Calculations on Ce6UO12 (R-3) with r2SCAN meta-GGA yield a modulus of rigidity (G) of 59 GPa and an E-modulus of 156 GPa. With r2SCAN+rVV10, we obtain for lanthanum oxytelluride (I4/mmm, no. 139) a modulus of rigidity (G) of 38 GPa and an E-modulus of 98 GPa. Calculations on Hf3BN2 (Immm, no. 71) with r2SCAN meta-GGA yield a modulus of rigidity (G) of 181 GPa and an E-modulus of 434 GPa. With r2SCAN meta-GGA, we obtain for InSiO3 (C2/c, no. 15) a modulus of rigidity (G) of 46 GPa and an E-modulus of 122 GPa. Calculations on In2Ti2Mo2N3 (R-3m, no. 166) with r2SCAN meta-GGA yield a modulus of rigidity (G) of 76 GPa and an E-modulus of 201 GPa. With r2SCAN meta-GGA, we obtain for ThMn7Pt24 (P4/mmm, no. 123) a modulus of rigidity (G) of 66 GPa and an E-modulus of 180 GPa. With r2SCAN meta-GGA, we obtain for TiMnGe (P-62m, no. 189) a modulus of rigidity (G) of 76 GPa and an E-modulus of 186 GPa. With r2SCAN meta-GGA, we obtain for ZnPd3O6 (Cmmm, no. 65) a modulus of rigidity (G) of 54 GPa and an E-modulus of 150 GPa.